First-principles data

r2SCAN predicts that the In-doped Σ19(331)[1-10] symmetric tilt GB of fcc Cu (substituting for Cu 0.9 Å from the boundary plane, one solute atom per 1.11 nm²) (remark: this method missed its lab check) has a segregation energy from a substitutional site in bulk Cu (negative if bound) of -0.14 eV. PBEsol predicts that As at the Cu(111)/TiN(111) coincidence interface with N-terminated TiN (one solute atom per 0.66 nm², matched at 4:3 surface cells, rotated by 30°, TiN strained by -2.4% and -2.4%) (remark: not checked against measurements; an idealized interface, with no sites tried inside the TiN) has a segregation energy from a substitutional site in bulk Cu (negative if bound) (most stable site) of 0.07 eV.